Within r2SCAN, ZrNiPtIn [F-43m] is found to have a reflectance (λ = 450 nm) of 40 %, a reflectance (λ = 550 nm) of 45 %, a reflectance (λ = 633 nm) of 46 % and a reflectance (λ = 650 nm) of 46 %.
BaIr2Zn3 [Cmcm, No. 63] was studied in r2SCAN, where its reflectance (λ = 450 nm) equals 46 %, its reflectance (λ = 550 nm) equals 52 %, its reflectance (λ = 633 nm) equals 55 % and its reflectance (λ = 650 nm) equals 57 %.
Within r2SCAN, TiV5Mo6 [Immm, No. 71] is found to have a reflectance (λ = 450 nm) of 57 %, a reflectance (λ = 550 nm) of 60 %, a reflectance (λ = 633 nm) of 59 % and a reflectance (λ = 650 nm) of 59 %.
Within r2SCAN, ScIrCuIn [F-43m, No. 216] is found to have a reflectance (λ = 450 nm) of 47 %, a reflectance (λ = 550 nm) of 42 %, a reflectance (λ = 633 nm) of 46 % and a reflectance (λ = 650 nm) of 47 %.
ScNiSi [Pnma, No. 62] was studied in r2SCAN, where its reflectance (λ = 450 nm) equals 43 %, its reflectance (λ = 550 nm) equals 45 %, its reflectance (λ = 633 nm) equals 51 % and its reflectance (λ = 650 nm) equals 51 %.
Within r2SCAN, Mg4Pd2Zn3 [P-3m1, No. 164] is found to have a reflectance (λ = 450 nm) of 74 %, a reflectance (λ = 550 nm) of 69 %, a reflectance (λ = 633 nm) of 62 % and a reflectance (λ = 650 nm) of 60 %.
Within r2SCAN, Li3Ir2Ga3 [R3m] is found to have a reflectance (λ = 450 nm) of 54 %, a reflectance (λ = 550 nm) of 58 %, a reflectance (λ = 633 nm) of 65 % and a reflectance (λ = 650 nm) of 67 %.
ScNb3C4 [Cmmm, No. 65] was studied in r2SCAN, where its reflectance (λ = 450 nm) equals 43 %, its reflectance (λ = 550 nm) equals 38 %, its reflectance (λ = 633 nm) equals 34 % and its reflectance (λ = 650 nm) equals 33 %.